Computed values

Task: estimate the ωB97M-V with measured sublimation enthalpies result for the reaction Ir(acac)(CO)2(g) + 1/2 SiH4(g) → Ir(s) + 1/2 SiH3OC(CH3)(CHC(CH3)(O))(g) + 2 CHCOH(g) + 1/2 CO2(g) (acac: acetylacetonate) (remark: this method missed its lab check).
Answer: ΔH_298K for the reaction 4.52 eV

Q: What does ωB97M-V with measured sublimation enthalpies give for the reaction 3 MoO2F2(g) + 4 CH3CH2OH(g) → Mo(s) + 2 MoOF3(g) + 8 CO(g) + 12 H2(g) (remark: this method missed its lab check)?
A: The ΔH_298K for the reaction is 10.11 eV.

Q: What does ωB97M-V with measured sublimation enthalpies give for the reaction Ru(CH3)Cp(CO)2(g) + 2 H2(g) → Ru(s) + 3 C2H4(g) + 2 CO(g) (remark: this method missed its lab check)?
A: The ΔH_298K for the reaction is 0.93 eV.

Q: What does ωB97M-V with measured sublimation enthalpies and rev-vdW-DF2's formation energy of the solid give for the reaction TaBr5(g) + 7/3 [AlI3]2(g) + 7 H2(g) → Al3Ta(s) + 5/3 AlBr3(g) + 14 HI(g) (remark: this method missed its lab check)?
A: The ΔH_298K for the reaction is 12.15 eV.